{"formula": "BaPd2InGe", "sg": "P4/nmm", "case": "(100) surface, 4.5 Å film", "xc": "HSEsol", "computed E_gap [eV]": 0.0}
{"formula": "AuSn3Sb", "sg": "P21/c", "case": "(010) surface, 4.5 Å film", "xc": "DFT-PBEsol", "computed E_gap [eV]": 0.0}
{"formula": "Sn4Pd2La3", "sg": "C2/m, no. 12", "xc": "PET-OMat-S (machine-learned potential)", "remark": "without LO-TO splitting", "highest-frequency Γ mode without LO–TO splitting [cm^-1]": 179}
{"formula": "Ni4Zr3Si2(10-10) slab", "sg": "P-62m, no. 189", "case": "t_film = 16.3 Å", "xc": "DFT-r2SCAN", "average nearest-neighbor distance [Å]": 2.442, "extent of the slab's atomic coordinates along the surface normal [Å]": 15.03, "minimum nearest-neighbour distance [Å]": 2.384}
{"formula": "Hf3Zr4N7", "sg": "R3", "case": "Se substituting for N (site 2 of 3), 1 in 14", "xc": "MACE-MPA-0 (machine-learned potential)", "energy of substitution [eV]": 3.8}
{"formula": "Zr3Hf3B3N2", "sg": "Cm, no. 8", "xc": "revTPSS", "density of electronic states g(E) within roughly 0.4 eV on either side of the Fermi level [states/eV per atom]": 0.412}
{"formula": "Ag2NaPS4", "sg": "I-42m, no. 121", "xc": "DFT-HSE06", "ΔHf [eV atom⁻¹]": -0.5}
{"formula": "Y3Si2", "sg": "P4/mbm", "xc": "PBEsol+SOC", "density of electronic states g(E) within roughly 0.4 eV on either side of the Fermi level [states/eV per atom]": 0.832}
{"formula": "TiPtIn", "sg": "P-62m", "xc": "DFT-r2SCAN", "stiffness matrix element C13 [GPa]": 114.0, "stiffness matrix element C33 [GPa]": 166.4, "stiffness matrix element C44 [GPa]": 68.76, "maximum site-projected spin moment [Bohr magnetons]": 0.435, "Poisson's ratio (Voigt–Reuss–Hill average)": 0.327, "isotropic aggregate VP [km s⁻¹]": 4.517}
{"formula": "InRuSc2(110) slab", "sg": "P4/mmm, no. 123", "case": "t_film = 4.6 Å", "xc": "DFT-PBEsol", "density of electronic states g(E) within roughly 0.2 eV on either side of the Fermi level [states/eV per atom]": 0.701}
{"formula": "Bi4U3Y", "sg": "Pm-3m, no. 221", "xc": "DFT-HSE06", "computed E_gap [eV]": 0.0}
{"formula": "montebrasite (LiHAlPO5)", "case": "antimony at the phosphorus position (SbP), sublattice concentration 1/4", "xc": "DFT-HSE06", "energy of substitution [eV]": 5.7}
{"formula": "MnCuYGe2", "sg": "I-4m2, no. 119", "xc": "DFT-PBEsol", "density of electronic states g(E) within roughly 0.4 eV on either side of the Fermi level [states/eV per atom]": 0.546, "spin polarization near EF [%]": -20.19, "maximum site-projected spin moment [Bohr magnetons]": 2.891}
{"formula": "Ni5Pt6Mn(001) slab", "sg": "P2/m, no. 10", "case": "t_film = 19.4 Å", "xc": "DFT-PBEsol", "work function φ [eV]": 5.4}
{"formula": "Hf2MoPt", "sg": "P4/mmm", "xc": "DFT-r2SCAN", "unit-cell parameter a [Å]": 3.334, "cell parameter along the c axis [Å]": 6.487}
{"formula": "2H-tungsten ditelluride", "xc": "r2SCAN+rVV10", "unit-cell parameter a [Å]": 3.539, "cell parameter along the c axis [Å]": 14.21, "density [g/cc]": 9.460, "average nearest-neighbor distance [Å]": 2.723, "average bond length from Te to its 3 closest atoms [Å]": 2.723, "lab value": "WTe2 (Pmn21): density = 9.4 g/cm³"}